First-principles data

1. K2AmTeO6 in Fm-3m: r²SCAN mean Bader basin volume (K) 16.9 Å³, mean Bader basin volume (Am) 15.4 Å³, mean Bader basin volume (Te) 8.5 Å³, mean Bader basin volume (O) 14.0 Å³
2. Au2NiBa8 in C2/m, no. 12: r²SCAN mean Bader basin volume (Ba) 47.4 Å³, mean Bader basin volume (Ni) 44.6 Å³, mean Bader basin volume (Au) 53.4 Å³
3. TaCs2I6 in Fm-3m, no. 225: r2SCAN+rVV10 mean Bader basin volume (Cs) 39.2 Å³, mean Bader basin volume (Ta) 15.4 Å³, mean Bader basin volume (I) 47.3 Å³
4. InCe3K4S8 in R-3m, no. 166: r2SCAN+rVV10 mean Bader basin volume (K) 21.1 Å³, mean Bader basin volume (Ce) 20.3 Å³, mean Bader basin volume (In) 16.9 Å³, mean Bader basin volume (S) 33.6 Å³
5. ZrBiCa2O6 in R3, no. 146: r²SCAN mean Bader basin volume (Ca) 12.1 Å³, mean Bader basin volume (Bi) 15.8 Å³, mean Bader basin volume (Zr) 10.4 Å³, mean Bader basin volume (O) 15.1 Å³
6. RuHgKCl6 in P312, no. 149: r2SCAN+rVV10 mean Bader basin volume (K) 21.4 Å³, mean Bader basin volume (Hg) 20.8 Å³, mean Bader basin volume (Ru) 13.2 Å³, mean Bader basin volume (Cl) 30.7 Å³
7. IrLaBa2 in R3m, no. 160: r²SCAN mean Bader basin volume (Ba) 51.7 Å³, mean Bader basin volume (La) 37.0 Å³, mean Bader basin volume (Ir) 40.0 Å³
8. Hf2Ag3F14 in P-1, no. 2: r²SCAN mean Bader basin volume (Ag) 15.3 Å³, mean Bader basin volume (Hf) 9.5 Å³, mean Bader basin volume (F) 15.1 Å³
9. Sn2La3 in P4/mbm, no. 127: r²SCAN mean Bader basin volume (La) 29.8 Å³, mean Bader basin volume (Sn) 39.7 Å³
10. spinel CdYb2Se4: r2SCAN+rVV10 mean Bader basin volume (Yb) 15.2 Å³, mean Bader basin volume (Cd) 22.3 Å³, mean Bader basin volume (Se) 35.2 Å³
11. Np2Tl3LiS6 in C2/m, no. 12: r2SCAN+rVV10 mean Bader basin volume (Li) 4.2 Å³, mean Bader basin volume (Tl) 29.3 Å³, mean Bader basin volume (Np) 19.0 Å³, mean Bader basin volume (S) 29.2 Å³
12. Bi2SnLa5 in Pbam, no. 55: r2SCAN+rVV10 mean Bader basin volume (La) 28.4 Å³, mean Bader basin volume (Sn) 44.0 Å³, mean Bader basin volume (Bi) 44.7 Å³